Task: estimate the SevenNet-l3i5+D3(BJ) (machine-learned potential) result for GaB4As3PSb (No. 1) (ε_biax = +1% in the (100) plane).
Answer: energy relative to the unstrained cell 2.058 meV/atom and mean in-plane stress, positive in tension 2.153 GPa

Q: What does PET-OMAD-S (machine-learned potential) give for InTe (Fm-3m) (+2.4% uniaxial strain along [111], other dimensions held)?
A: The energy relative to the unstrained cell is 3.153 meV/atom and the uniaxial stress, positive in tension is 1.408 GPa.

Task: estimate the CHGNet 0.3.0 (machine-learned potential) result for Sr2ZrPt3Sb4 (P-4m2) (-1.2% biaxial strain in the (001) plane) (remark: doubtful: it relaxed to a cell whose proportions differ from the given one's by over 8%).
Answer: energy relative to the unstrained cell 1.741 meV/atom and mean in-plane stress, positive in tension -1.113 GPa

Task: estimate the PET-OMat-S (machine-learned potential) result for Ta3Nb2CrC6 (P3m1) (-4.5% uniaxial strain along [1-100]).
Answer: energy relative to the unstrained cell 28.41 meV/atom and uniaxial stress, positive in tension -19.09 GPa

Task: estimate the r²SCAN result for Ag4Tl4S6TeSe (No. 1) (under uniaxial strain of +3.6% in the [001] direction).
Answer: energy relative to the unstrained cell 3.943 meV/atom and uniaxial stress, positive in tension 1.302 GPa

Task: estimate the r²SCAN result for Ba2UZnO6 (Fm-3m) (+4.5% biaxial strain in the (001) plane, other dimensions held).
Answer: energy relative to the unstrained cell 40.58 meV/atom and mean in-plane stress, positive in tension 8.139 GPa

Q: What does MACE-MPA-0 (machine-learned potential) give for Ga2AlB2As5 (No. 8) (ε_biax = +0.5% in the (010) plane)?
A: The energy relative to the unstrained cell is 0.459 meV/atom and the mean in-plane stress, positive in tension is 0.749 GPa.

Task: estimate the LDA result for Heusler TiCo2Sn (Fm-3m) (+1.5% biaxial strain in the (110) plane) (remark: doubtful).
Answer: energy relative to the unstrained cell 5.486 meV/atom and mean in-plane stress, positive in tension 4.100 GPa

Task: estimate the SevenNet-0 (machine-learned potential) result for RuBi2O6 (No. 12) (ε_biax = -1.6% in the (100) plane).
Answer: energy relative to the unstrained cell 4.043 meV/atom and mean in-plane stress, positive in tension -2.932 GPa

Q: What does PBEsol give for HgInAsSe (R3m) (+1.12% shear strain between [1-100] and [11-20])?
A: The energy relative to the unstrained cell is 0.234 meV/atom and the shear stress is 0.251 GPa.

Task: estimate the PET-OMAD-S+D3(BJ) (machine-learned potential) result for RuAl2 (No. 139) (under uniaxial strain of -1% in the [110] direction).
Answer: energy relative to the unstrained cell 1.118 meV/atom and uniaxial stress, positive in tension -2.822 GPa

Q: What does PET-MAD-S 1.6 (machine-learned potential) give for Ta5Pd2 (No. 139) (under uniaxial strain of +1.2% in the [100] direction)?
A: The energy relative to the unstrained cell is 0.338 meV/atom and the uniaxial stress, positive in tension is 0.520 GPa.